Calculated properties

## NbRuIrCo (space group Pmmm, #47), 4.5 GPa
MGGAC results
electronic density of states near the Fermi level (within about 0.2 eV): 0.703 states/eV per atom
⟨vF⟩: 4.525 10⁵ m/s